compound  system  functional  remark  result
gas-phase silylation reaction AlCl3 + Si2H6 → Al(SiH3)Cl2 + SiH3Cl  -  transition-state theory with Eckart tunneling on r²SCAN-D4//ωB97X-D3(BJ)  not checked against measurements; part of the path wasn't followed, so the barrier may be higher  common logarithm of the high-pressure limiting rate coefficient in cm³ molecule⁻¹ s⁻¹ at 100 °C -30.3; common logarithm of the high-pressure limiting rate coefficient in cm³ molecule⁻¹ s⁻¹ at 200 °C -26.9; common logarithm of the high-pressure limiting rate coefficient in cm³ molecule⁻¹ s⁻¹ at 300 °C -24.6; common logarithm of the high-pressure limiting rate coefficient in cm³ molecule⁻¹ s⁻¹ at 400 °C -23.0
bare TiN(100) against amorphous SiO2 terminated by 4.1 OH per nm²  initial uptake of bis(tert-butylimido)bis(dimethylamido)molybdenum after the inhibitor ethanol (100 Pa; a full layer wherever it stays), gas-phase precursor at a pressure of 10 Pa  transition-state theory on r²SCAN+rVV10 (no better than guessing on published processes)  this method missed its lab check on sticking probabilities; first steps on ideal surfaces, not a film's selectivity; one patch of a glass that a learned potential made; the slab has a lower form; this approach missed its lab check on selectivity; uptake on SiO2 may be too high; uptake on TiN(100) may be too low  decimal log of the ratio of uptake rates on TiN(100) and on SiO2 at 150 °C -49.7; decimal log of the ratio of uptake rates on TiN(100) and on SiO2 at 250 °C -42.3; decimal log of the ratio of uptake rates on TiN(100) and on SiO2 at 350 °C -37.3